First-principles data

With r2SCAN, we obtain for zinc-blende BP (F-43m, #216) a lattice parameter a of 4.537 angstrom, a theoretical density of 2.973 g/cm^3, an avg. NN distance rNN of 1.964 angstrom and an average distance between P and its 4 nearest neighbours of 1.964 angstrom. Measurements on it find a = 4.538 Å (zincblende, 298 K) and a density of 2.97 g/cm³ (cubic).
Calculations on Ac2O3 (P-3m1) with HSE06 yield a lattice parameter a of 4.077 angstrom, a lattice constant c of 6.320 angstrom, a theoretical density of 9.164 g/cm^3, an avg. NN distance rNN of 2.528 angstrom, a shortest bond length from O to its first coordination sphere of 2.454 angstrom and a distance from oxygen to the furthest atom in its first coordination sphere of 2.822 angstrom. Measurements on it find a = 4.08, c = 6.3 Å (hexagonal) and a density of 9.19 g/cm³ (hexagonal La2O3 type, X-ray diffraction).